Simulation summary

1. Ta5Mn4Ni (P4/mmm, tetragonal): MACE-MPA-0 (machine-learned potential) atomic volume 14.3 Å³/atom
2. Ba2MgP2 (Cmc21, orthorhombic): PET-MAD-S 1.6 (machine-learned potential) polycrystalline shear modulus in the Voigt-Reuss-Hill approximation 24.63 GPa, VRH Young's modulus 61.10 GPa, Poisson's ratio from the Hill-averaged bulk and shear moduli 0.240, longitudinal wave velocity of the polycrystalline aggregate 4.290 km s⁻¹, polycrystalline transverse sound velocity 2.508 km s⁻¹, Debye temperature ΘD from the average sound velocity 264.7 K
3. SnBiSbTe4 (P21/m, monoclinic): rev-vdW-DF2 atomic volume 33.4 Å³/atom
4. ScPd5As (P4/mmm, tetragonal): HSE06 DOS near EF (about ±0.2 eV) 0.187 states/eV per atom, polycrystalline shear modulus in the Voigt-Reuss-Hill approximation 59.02 GPa, VRH Young's modulus 157.4 GPa, elastic constant C11 216.3 GPa, elastic constant C12 141.8 GPa, elastic constant C13 117.4 GPa